compound & system & theory & remark & harmonic wavenumber [cm-1] \\
\hline
α-cristobalite SiO2(101) surface with 4.9 single silanol groups per nm² & band of the O-H stretch of weakly hydrogen-bonded OH bonded to Si (the lower in wavenumber of 2 such; one mode per cell) at the reacting site after the step O-Hf(C5H5)(OH)2* + H2O → O-Hf(OH)3* + CpH (earlier: HfCp(NMe2)3 binds at O-H and loses NMe2 as HNMe2, then H2O replaces the grafted group's NMe2 with OH, releasing HNMe2 (twice)), computational cell 1.6 nm² in area & DFT (PBEsol) & such values missed their lab check in r2SCAN+rVV10; the product may have lower forms & 3517 \\